Calculations on ScGaO₃ (R3c) with DFT (PBE) yield a calculated band gap Eg of 3.6 eV.
Calculations on a 2D form of ordered W₀.₅Mo₀.₅Te₂ with HSEsol yield a calculated band gap Eg of 1.6 eV.
With r2SCAN+SOC, we obtain for cubic perovskite AlBiO3 (Pm-3m) a calculated band gap Eg of 1.6 eV.
Calculations on Cu₇AuIn₄ (P2/m) (on the lattice of Ni7AuIn4) with DFT-LDA yield a calculated band gap Eg of 0.0 eV.
Calculations on BeCdSSe (R3m) with HSE06@PBE yield a calculated band gap Eg of 2.9 eV.
Experiment gives unstrained BiOCl (tetragonal, P4/nmm) a band gap of 3.2 eV. With GW (G₀W₀@PBE), we obtain for matlockite-type bismuth oxychloride (+4.5% uniaxial strain along [110]) a calculated band gap Eg of 3.3 eV.
With HSE06 hybrid DFT, we obtain for NaCuS (P4/nmm) (+3% biaxial strain in the (001) plane) a calculated band gap Eg of 1.6 eV.
Calculations on Ti2CuAl (Cmmm) (+2.4% uniaxial strain along [100]) with rev-vdW-DF2 yield a calculated band gap Eg of 0.0 eV.